DFT results

Within rev-vdW-DF2, atomic N adsorbed on Si-terminated CoSi2(111) precovered with 9.9 N per nm² (1.12 nm² cell) (remark: the surface itself rearranges; the layer rearranges into a higher form than its reference, and a lower one may exist; may include a further rebuilding of the surface) is found to have a shortest bond from adsorbate N to surface Si of 1.70 Å and a shortest bond from adsorbate N to surface Co of 2.10 Å.
aniline adsorbed on bare β-Si3N4(10-10) (non-dissociative adsorption, θ = 0.76 nm⁻²) was studied in r2SCAN+rVV10 (remark: at best metastable, as a reacted form is lower in r2SCAN+rVV10; a bond of the surface opens), where its shortest bond from adsorbate N to surface Si equals 1.94 Å, its largest change in C-N bond length on adsorption equals 0.069 Å, its largest change in C-C bond length on adsorption equals -0.016 Å and its largest change in N-H bond length on adsorption equals 0.014 Å.
Within rev-vdW-DF2, SiCl2N(CH3)2 adsorbed on Ni/Si-terminated NiSi(010) (axes b < a < c) is found to have a shortest bond from adsorbate N to surface Si of 1.97 Å, a shortest bond from adsorbate Si to surface Ni of 2.20 Å, a shortest bond from adsorbate Si to surface Si of 2.67 Å, a C-N bond length within the adsorbate of 1.49 Å, a N-Si bond length within the adsorbate of 1.95 Å and a longest Si-Cl bond length within the adsorbate of 2.11 Å.